Simulation summary

r2SCAN+rVV10//rev-vdW-DF2 run on NO_ad on the molybdenum (110) facet already bearing Cp ligands at a surface density of 2.3 nm⁻², 1.75 nm² cell (remark: the same calculation in rev-vdW-DF2 missed its lab check on clean surfaces; the clean surface's cell may differ in width) finished: change in adsorption energy relative to the clean surface (positive = weaker binding) = -0.17 eV
B2GP-PLYP-D3(BJ)//ωB97X-D3(BJ) run on gas-phase dissociative electron attachment e⁻ + Te(tBu)Cl → TeCl⁻ + tBu (remark: not checked against measurements) finished: Eth (thermochemical, 0 K) = -0.17 eV
PBEsol on r2SCAN+rVV10 geometries run on perovskite CaTiO3 with 1 Sr for Ca and 1 Zr for Ti in 8 formula units, one quasi-random cell, stress-free, space group P1, pseudocubic axes a ≤ b ≤ c (remark: not checked against measurements) finished: mean Ca Born charge Z* parallel to a = 2.43 e, mean Born charge of calcium in the b direction = 2.44 e, average Born effective charge of Ca along the c axis = 2.49 e, mean Sr Born charge Z* parallel to a = 2.43 e, mean Born charge of strontium in the b direction = 2.64 e, average Born effective charge of Sr along the c axis = 2.34 e
r2SCAN+rVV10 run on Al2O3(0001) (α phase, clean surface), Ti atom (bonded to 4 I, and to 3 O of the surface) of intact adsorbed TiI4, coverage 0.73 per nm² (remark: partly dissociated, with a bond stretched by over 18%; at best metastable, as a reacted form is lower) finished: Ti-I bond length (min) = 2.73 angstrom, Ti-I bond length (max) = 3.14 angstrom, shortest adsorbate–surface Ti–O distance = 1.97 angstrom, largest Ti(adsorbate)–O(surface) bond distance = 2.17 angstrom, z coordinate relative to the highest non-hydrogen atom of the slab without adsorbate = 1.4 angstrom
B3LYP-D4/C-PCM run on aqueous cleavage of the Si-O bond of Si(OSiH3)2(O⁻)-OSiH3 (a cluster model of SiO2 in an alkali) by HF, 3 further explicit waters, etchant at 1 mol/L, associative path (remark: this method missed its lab check) finished: free energy rise between the two structures that determine the ωB97M-V barrier (25 °C) = 65.5 kJ/mol
r2SCAN+rVV10 run on hydroxylated β-Ga2O3(010) surface (5.8 terminal OH nm⁻², 5.8 bridging OH nm⁻²), reaction OH* + H2O2 → OOH* + H2O (surface group's replacement), 1.37 nm² cell finished: zero-point energy correction to the activation energy from the adsorbed state = -0.09 eV, ZPE contribution to the saddle-point energy relative to the separated reactants = -0.02 eV, zero-point energy correction to the adsorption energy before reaction = 0.07 eV, difference in zero-point energy between the separated products and the separated reactants (products minus reactants) = -0.04 eV
PBEsol on HSE06 geometries run on all-amorphous HfO2-on-InGa3Zn2O8 stack, Al on Ga's site with added H (charge +1; 1.4 Å into the amorphous InGa3Zn2O8 from the interface; nearest its centre are Al at 1.6 Å, H at 1.6 Å and O at 1.8 Å) in a stack (remark: atoms' shifts narrowly missed their lab check; one small model of the interface) finished: defect-induced initial-state ΔEB(O 1s) for one atom at a distance of 1.8 Å from the defect center = 0.04 eV, defect-induced initial-state O 1s binding-energy shift for one atom 2.0 Å from the defect center (lower-valued of 2 site types at that distance) = 0.09 eV, defect-induced O 1s XPS binding energy shift in the initial-state approximation for the one atom of the higher-valued of 2 types located 2.0 Å from the center of the defect = 1.31 eV, defect-induced initial-state ΔEB(O 1s) for one atom at a distance of 2.2 Å from the defect center = 0.05 eV, defect-induced initial-state ΔEB(Zn 2p) for one atom at a distance of 2.5 Å from the defect center = 0.37 eV, defect-induced initial-state ΔEB(O 1s) for one atom at a distance of 2.8 Å from the defect center = 0.80 eV
PW6B95-D3(BJ)//ωB97X-D3(BJ) run on the gas-phase abstraction Nb((CH3)3CN)(N(CH3)2)3 + CH3 → Nb(CH3C(CH2)(CH3)N)(N(CH3)2)3 + CH4 (remark: the same calculation in ωB97M-V missed its lab check on activation energies) finished: activation enthalpy ΔH‡ at 298 K for the doublet pathway from isolated reactants = 43.8 kJ/mol
hybrid DFT (HSE06) run on substitutional carbon on the silicon site in the vicinity of the polar-face 4H-SiC/SiO2 interface, 1.3 Å into the amorphous SiO2 from interface 2, the C face, (000-1), of 4H-SiC against SiO2, at a site bonded to 4 O (remark: one site in one model; one charge is only metastable; this method missed its lab check) finished: Fermi level above the 4H-SiC VBM at which charge states +1 and 0 have equal formation energy = -0.10 eV, +1/0 transition level below the CBM of 4H-SiC = 3.23 eV, (+1/0) charge transition level above the a-SiO2 VBM = 2.20 eV, E_CBM(a-SiO2) − ε(+1/0) = 5.27 eV
DFT (r2SCAN) run on interstitial H near the interface of Al2O3 on cation-terminated In0.5Ga0.5As(001), 0.6 Å into the amorphous Al2O3 from interface 1, the upper cation-terminated (001) face of In0.5Ga0.5As against Al2O3, bonded to 1 O at charge +1, bonded to 1 O at charge -1 (remark: one site in one model; one charge is only metastable; the H stays a proton, with its electrons on the stack's own atoms; not converged with the cell's size; the same calculation in HSE06 missed its lab check) finished: (+1/0) charge transition level above the VBM of In0.5Ga0.5As = 1.40 eV
LC-ωPBE-D3(BJ)/SMD//B3LYP-D4 run on the aqueous oxidation of the Si-Ge bond of SiH(OH)2-GeH3 (a cluster model of SiGe) by H2SO5, 3 further explicit waters, etchant at 1 mol/L, its parts already together, multistep oxidation (remark: this method missed its lab check) finished: Gibbs free energy of association of the separated reactants into the reactant complex at 25 °C = 12.9 kJ/mol, G(TS1) − ΣG(isolated reactants) at 25 °C (Si–O bond formation and 2 H transfers) = 49.9 kJ/mol, G(first intermediate, adduct) − G(separated reactants) at 25 °C = 46.4 kJ/mol, ΔG(IM2) relative to isolated reactants (adduct, T = 25 °C) = 40.0 kJ/mol, ΔG_TS3 (relative to separated reactants, Ge-O formation, Si-Ge cleavage, O-O cleavage, H transfer, T = 25 °C) = 94.7 kJ/mol, G_rel of the product complex (25 °C, reference: infinitely separated reactants) = -472.0 kJ/mol
r2SCAN+rVV10 run on supported Sn_2 cluster on SiC(0001) (4H polytype, one terminal H on every top Si site), lowest form found, unreacted with the surface (remark: this method missed its lab check) finished: Eb/n relative to isolated adatoms (positive = attractive) = 0.92 eV, dissociation energy for loss of one atom as an isolated adatom = 1.85 eV, binding energy per atom relative to free atoms (positive = bound) = 1.44 eV